Calculated properties

Crystal & Space group & System & Theory & Remark & Result \\
\hline
Ge4SeS3 & P-1 & substitutional Rh impurity at the Ge site (Rh_Ge), an ordered alloy, on the 2i site with 2 S + 1 Se neighbours at a mean 2.48 Å & DD-RSH-CAM & a lower state may be missing; less sure for a partly filled d or f shell; a charge may not be stable & E(-/3-) - E_VBM 1.34 eV; E_CBM - E(-/3-) 0.23 eV \\
reaction Al(CH3)3* → Al(CH3)2* + CH3* on Al-terminated RuAl(100) precovered with 2.5 acac per nm² & - & 1.61 nm² cell, acac: acetylacetonate & harmonic transition-state theory on optB88-vdW//rev-vdW-DF2 & the same calculation in rev-vdW-DF2 missed its lab check on clean surfaces' barriers & log10 of the reverse rate coefficient in s⁻¹ per surface site at 300 °C, for unit coverages of the reacting species 1.7 \\
reaction H2O2* → 2 OH* on Rh(111) precovered with 1.3 hfac per nm² & - & 1.57 nm² cell, hfac: hexafluoroacetylacetonate & RPBE//rev-vdW-DF2 & not checked against measurements; an adsorbed state may be short-lived & reaction energy for separately adsorbed reactants and products -2.33 eV \\
4H-SiC & P63mc & C on Si's site next to Si on C's site, 4H polytype, charge +1, Cs symmetry, local vibrational mode: the 4th highest of 5, mostly of atoms other than the defect's C and Si, in a phonon gap & r²SCAN & its lab check passed, but had no case like this & harmonic isotopic shift Δν relative to ¹²C on ¹³C labeling of the defect's C atom -2.3 cm-1; harmonic isotope shift ν(¹³C) − ν(¹²C) for one C neighbor 1.67 Å from the defect's C -6.5 cm-1 \\
InGaZnO4 in the R3m structure with 25% Pb occupancy of the In positions (dopant density 3.1×10²¹ cm⁻³) & - & crystal with Ga and Zn in separate layers, periodic array of neutral dopants, at the undoped r2SCAN lattice, no spin-orbit coupling & HSE06 on r2SCAN geometries & not checked against measurements & calculated bandgap of the undoped material 2.996 eV \\
initially bare rutile SnO2(110), after adsorbing 3.1 HF per nm² & - & removal of one surface atom as H2O(g), 1.29 nm² cell & HSE06//r2SCAN+rVV10 & not checked against measurements; an upper bound; sensitive to the slab's thickness & energy of removal at the most favourable site found, using surface ligands where any are needed 3.37 eV \\
perovskite SrZrO3 with 2 Bi for Sr and 1 Sr vacancy in 8 formula units & - & lowest arrangement found, stress-free, space group Pm & DD-PBE0 on r2SCAN+rVV10 geometries & not checked against measurements & calculated energy gap 5.16 eV \\
gaseous CuH(hfac) & - & name: (hexafluoroacetylacetonato)hydridocopper & G0W0@ωB97X-D3(BJ)//ωB97X-D3(BJ) & not checked against measurements & negative of the energy of occupied level 31 relative to vacuum, counted from the highest, degenerate levels grouped 20.7 eV; negative of the energy of occupied level 32 relative to vacuum, counted from the highest, degenerate levels grouped 21.4 eV; negative of the energy of occupied level 33 relative to vacuum, counted from the highest, degenerate levels grouped 22.4 eV; negative of the energy of occupied level 34 relative to vacuum, counted from the highest, degenerate levels grouped 24.1 eV; negative of the energy of occupied level 35 relative to vacuum, counted from the highest, degenerate levels grouped 25.0 eV; negative of the energy of occupied level 36 relative to vacuum, counted from the highest, degenerate levels grouped 26.0 eV \\
dicobalt hexacarbonyl tert-butylacetylene adsorbed on bare Al(111) & - & coverage 0.91 per nm², reacted: 2 of its O on 2 Al, 2 of its Co on 1 Al, 2 of its C on 1 Al, rearranged, and in the adsorbate 1 C-C bond formed, and in the surface 6 Al-Al bonds opened & r2SCAN+rVV10 & this method missed its lab check; other products may be lower & reactive adsorption energy E_ads vs. gas-phase adsorbate (more negative = stronger binding) -1.86 eV \\
HZO & Pc & pair made of a substitutional Y impurity at the Hf site and a substitutional Y impurity at the Zr site (Y_Hf–Y_Zr), polar orthorhombic phase, Hf and Zr in alternate (001) planes, charge -1, spin 1/2, about C1 symmetry, nucleus: Y with 8 O at 2.15 to 2.98 Å, part of the defect, 2.38 Å from the atom with the most spin & DD-PBE0 on HSE06 geometries & this charge is never the stable one; the isotropic part lacks core polarization & ⁸⁹Y isotropic hyperfine coupling constant 0.95 MHz; A_dip(⁸⁹Y) (A∥ = A_iso + 2A_dip) -0.60 MHz \\
interstitial H in amorphous In-Sn-Zn oxide (In:Sn:Zn = 1:1:1) & - & 150-atom sample no. 2, Fermi level at the conduction band minimum, against ½H2 & r²SCAN & a learned potential made the glass; not checked against measurements & ΔE_f of the most stable configuration among the sites, q = +1 -1.73 eV; formation energy at the energetically preferred site for net charge -1, taking only the hydride form for the -1 state 1.01 eV; E_form at the most stable site (OH beside 2 trapped e⁻, q = -1) 0.02 eV \\
Si(111):H (1 H on each outermost Si) & - & one impact of a neutral 25 eV Ar atom, incident along the normal, aimed at a point 0.1 Å from the highest Si atom, on a line that passes 0.10 Å from H 1.5 Å above the top and 0.10 Å from Si at the top, slab at 0 K, depths below the host's highest atom, negative above it & r2SCAN molecular dynamics & one trajectory, not a mean & ΔE_pot(t = 1.2 fs) 0.00 eV; ΔE_pot(t = 7.1 fs) 0.12 eV; ΔE_pot(t = 13 fs) 1.01 eV; ΔE_pot(t = 19 fs) 4.75 eV; ΔE_pot(t = 22.3 fs) 7.47 eV; ΔE_pot(t = 26.4 fs) 4.37 eV \\
chlorinated α-Al2O3(0001), with 5.1 terminal Cl and 5.1 bridging OH per nm² & - & recoil ejection of Cl from the surface, kick along the outward normal to the Cl atom, which has 1 Cl-Al bond to the surface and is outermost, 1.37 nm² cell at 0 K, one trajectory after a recoil of 6.463 eV & r2SCAN molecular dynamics & - & force pulling the Cl atom back toward the surface at 8.8 fs 3.21 eV/Å; force pulling the Cl atom back toward the surface at 19.3 fs 2.92 eV/Å; force pulling the Cl atom back toward the surface at 31.3 fs 2.33 eV/Å; force pulling the Cl atom back toward the surface at 47.8 fs 1.35 eV/Å; force pulling the Cl atom back toward the surface at 67.3 fs 0.70 eV/Å \\
complex of one oxygen vacancy and 2 hydrogen atoms near the a-Al2O3/a-SiO2 interface & - & 5.2 Å into the amorphous Al2O3 from interface 1 & HISS & one site in one model; not checked against measurements & energy required to remove 2 H as free atoms, with the charge staying at 0 6.02 eV; total detachment energy of 2 H to free atoms, Fermi level at the conduction band edge of amorphous Al2O3 4.73 eV \\
pristine AlN(10-10) & - & Cl atom (bonded to Al of the surface) of reacted SiHCl3 (split into Cl2HSi (on Al and N) and Cl (on Al)), coverage 1.08 per nm² & r2SCAN on r2SCAN+rVV10 geometries & other products may be lower & Q_Bader of Cl (ground state) -0.80 e; Q_Bader of Cl (final state, incl. core-hole charge) -0.02 e; Bader electrons gained by the adsorbate upon core-hole creation (overestimates the charge transfer) 0.16 \\
amorphous In-Ga-Zn oxide (In:Ga:Zn = 5:1:6) & - & Zn atom (bonded to 4 O; 2.85 Å from the defect) at an O vacancy holding one H (charge +1; as H on metal; the missing O was bonded to 2 In and 2 Zn; nearest metals In at 1.8 Å, In at 2.1 Å, Zn at 2.4 Å, Zn at 2.7 Å and Zn at 2.9 Å) & r²SCAN & such values missed their lab check; a learned potential made the glass; includes a lasting rearrangement of the glass; the sign means little, as η is near 1 & ⁶⁷Zn quadrupolar coupling constant C_Q 13.3 MHz; electric-field-gradient (EFG) asymmetry η 0.90 \\
pre-reactive complex for the protonolysis reaction Nb(CH3O)5 + HCOOH → Nb(CH3O)4(HCOO) + CH3OH in the gas phase & - & singlet & PW6B95-D3(BJ)//ωB97X-D3(BJ) & not checked against measurements & enthalpy change from the free reactants at 298 K -34.6 kJ mol⁻¹ \\
a-InGaO (In:Ga = 1:2) & - & O atom (bonded to 1 In and 2 Ga; 2.47 Å from the defect) at an O vacancy (charge +2; the missing O was bonded to 2 In and 2 Ga; nearest metals Ga at 2.3 Å, In at 2.4 Å, Ga at 2.4 Å, In at 2.4 Å and Ga at 3.3 Å) & HSE06 on r2SCAN geometries & such values missed their lab check; a learned potential made the glass & ¹⁷O quadrupole coupling constant (C_Q) 5.65 MHz \\
manganese-doped ZnO, rocksalt phase, doping level 4.17% of cation sites & - & stress-free, one quasi-random Zn46Mn2O48 cell & HSE06 on r2SCAN+rVV10 geometries & not checked against measurements & VBM relative to wurtzite, aligned at the anions 0.47 eV; ΔCBM vs. wurtzite, anion alignment 0.25 eV \\
Al(C2H5)3 adsorbed on Al/Sc-terminated Al3Sc(111) precovered with 2.5 Me-amd per nm² & - & 2.03 nm² cell, Me-amd: N,N'-dimethylacetamidinate & r2SCAN+rVV10//rev-vdW-DF2 & the same calculation in rev-vdW-DF2 missed its lab check on clean surfaces; the layer rearranges into a higher form than its reference, and a lower one may exist & surface binding energy of the adsorbate, E_b (negative if bound) -0.80 eV \\
HfS2 (P-3m1) with Br replacing 2.08% of the S atoms, i.e. 6.2×10²⁰ Br atoms per cm³ & - & bulk layered crystal, periodic array of neutral dopants, at the undoped r2SCAN+rVV10 lattice, no spin-orbit coupling & LAK on r2SCAN+rVV10 geometries & not checked against measurements & scattering potential of the dopant for conduction electrons (product of cell volume and r.m.s. matrix element, wave vector change 1.00 Å⁻¹, 0.00 eV from the band edge) 30 eV Å³ \\
tetragonal strontium titanium oxide & - & substitutional Hg impurity at the Ti site (Hg_Ti), net spin 1 μB at charge -1 and 0 μB at charge -2 & r²SCAN & one charge is never the lowest (negative U); the carrier changes its orbital on the way; depends on the cell's size; may include a distortion of the host itself; from an extrapolated curve; such barriers missed their lab check, and real ones can be far lower & classical activation energy for hole capture at charge -2, from the CC diagram 0.02 eV \\
AgSbP2S6 monolayer with the CuInP2S6 prototype structure & - & in a form that is antipolar, with alternate rows of cells reversed, on the polar form's lattice & LDA & not checked against measurements & E_rel (reference: polar phase) -30.8 meV per 10-atom cell \\
V_Si–H complex near the a-SiO2/a-InGaZnO4 interface & - & 1.8 Å into the amorphous SiO2 from interface 1 & r²SCAN & one site in one model; one charge is only metastable; includes a wider rearrangement of the stack; a broken-symmetry spin state; the same calculation in HSE06 missed its lab check & Fermi level above the amorphous InGaZnO4 VBM at which charge states +2 and +1 have equal formation energy -0.81 eV \\